Calculated properties

At the MACE-MPA-0 (machine-learned potential) level, orthorhombic WCo₂ [Cmcm] shows a lowest zone-centre optic mode frequency (negative when imaginary) of 84.78 cm⁻¹. At the SevenNet-0 (machine-learned potential) level, trigonal YScCu₂Ga₂ [P3̄m1] (under 3 GPa pressure) shows a lowest zone-centre optic mode frequency (negative when imaginary) of 76.49 cm⁻¹. At the rVV10 level, monoclinic CuAlSe₂ [Pm] (under 0.5 GPa pressure) shows a lowest zone-centre optic mode frequency (negative when imaginary) of 19.28 cm⁻¹. At the DFT (r2SCAN) level, ScSnTe [P4/nmm] (at 2 GPa) shows a lowest zone-centre optic mode frequency (negative when imaginary) of 43.81 cm⁻¹. At the DFT (r2SCAN) level, tetragonal La₂TiNbGe₂ [P4̄m2] (ε_biax = +2% in the (001) plane, all other strains zero) shows a lowest zone-centre optic mode frequency (negative when imaginary) of 76.09 cm⁻¹. According to DFT (r2SCAN), rhombohedral PbSnSSe [R3m] (ε_biax = +2.4% in the (0001) plane) has a lowest zone-centre optic mode frequency (negative when imaginary) of -70.09 cm⁻¹. At the HSE06+D3(BJ) level, monoclinic PS₂ [C2/m] shows a lowest zone-centre optic mode frequency (negative when imaginary) of -250.1 cm⁻¹. At the DFT-PBEsol level, rhombohedral ordered Mg₀.₅Cd₀.₅Se [R3m] shows a lowest zone-centre optic mode frequency (negative when imaginary) of 43.58 cm⁻¹.